monoclinic Ni5MnO8 (C2/m) was studied in r2SCAN+U, where its theoretical E_gap equals 0.14 eV.
tetragonal BaBe2As2 (I4/mmm) was studied in r2SCAN, where its heat of formation equals -0.78 eV atom⁻¹.
orthorhombic Li5CuS3 (Imm2) was studied in HSE06, where its theoretical lowest direct bandgap equals 3.56 eV, its ρ equals 2.41 g/cm3 and its decomposition energy (negative if stable) equals 4 meV per atom.
Within r2SCAN+U, monoclinic CsCr2F6 (C2/m) is found to have a decomposition energy (negative if stable) of 0 meV per atom and a N(EF) of 0.23 per eV per atom.
natisite-type Na2TiGeO5 was studied in PBE, where its net magnetic moment μ equals 0.00 μ_B/atom.
monoclinic NaLiAu2S4 (C2/m) was studied in HSE06, where its cell volume per atom equals 21.3 Å^3/atom.
Within r2SCAN, hexagonal Ni2Te3 (P6_3/mmc) is found to have a ρ of 7.60 g/cm3, a decomposition energy (negative if stable) of 25 meV per atom, an atomization energy per atom of 3.42 eV atom⁻¹ and a N(EF) of 0.57 per eV per atom. Measurements on NiTe1.5 (alloy) find a density of 7.87 g/cm³ (powder, X-ray density).
monoclinic LiNiO2 (lithium nickel oxide) (P2/c) was studied in r2SCAN, where its net magnetic moment μ equals 0.00 μ_B/atom.
monoclinic Li2TcO3 (C2/m) was studied in r2SCAN linear response, Monte Carlo, where its linear-response Néel temperature TN equals 453 K.
Within HSE06, orthorhombic SrTaO2N (strontium tantalum oxynitride) (Ima2) is found to have a theoretical lowest direct bandgap of 2.42 eV. In the lab, SrTaO2N (perovskite, I4/mcm) shows an optical gap of 2.1 eV (powder, from absorption onset wavelength, diffuse reflectance).
Within r2SCAN+rVV10, orthorhombic SrI2·H2O (Pnma) is found to have a theoretical lowest direct bandgap of 4.21 eV.
orthorhombic Sr3LaNi2O8 (Amm2) was studied in r2SCAN (remark: the magnetic order is undecided), where its net magnetic moment μ equals 0.07 μ_B/atom.
Mg2Co3Si (R-3m) was studied in PBE, where its maximum on-site magnetic moment equals 0.98 μ_B, its magnetisation μ0M equals 0.40 T, its absolute value of the spin polarization at EF equals 63 % and its E(lowest non-FM order) − E(FM) equals 4 meV per magnetic atom.
monoclinic AuIrF8 (C2) was studied in r2SCAN, where its cell volume per atom equals 15.0 Å^3/atom.
Within r2SCAN, tetragonal BaPd2Sn2 (P4/nmm) is found to have a heat of formation of -0.75 eV atom⁻¹.
Within r2SCAN, monoclinic Na2AgF4 (P2_1/c) is found to have an energy required to liberate one F2 molecule of 3.59 eV per molecule and a first-stage gravimetric F2 release capacity of 8.3 %.
EuAl2 (Fd-3m) was studied in r2SCAN, where its elastic shear modulus equals 48 GPa and its Young modulus equals 114 GPa.
Within r2SCAN, Zn3Al (R-3m) is found to have a net magnetic moment μ of 0.00 μ_B/atom.
Within r2SCAN, monoclinic PtRhF8 (C2) is found to have a cell volume per atom of 12.7 Å^3/atom.
Within r2SCAN+rVV10, monoclinic Au2PS2 (C2/m) is found to have a net magnetic moment μ of 0.00 μ_B/atom.
Within r2SCAN, GdHO (F-43m) is found to have a heat of formation of -2.41 eV atom⁻¹.
Be2GaPTe2 (P3m1) was studied in r2SCAN, where its ρ equals 4.75 g/cm3, its decomposition energy (negative if stable) equals 13 meV per atom and its atomization energy per atom equals 3.53 eV atom⁻¹.
Within r2SCAN, tetragonal BaCrRuH7 (P4_2/mmc) is found to have a ρ of 4.42 g/cm3, a decomposition energy (negative if stable) of 127 meV per atom, an atomization energy per atom of 3.01 eV atom⁻¹ and a N(EF) of 0.12 per eV per atom.
alpha-ScO(OH) (Pnma) was studied in r2SCAN+rVV10, where its heat of formation equals -2.87 eV atom⁻¹. Measurements on ScO(OH) (orthorhombic) find a formation enthalpy of -1093.3 kJ/mol (298 K).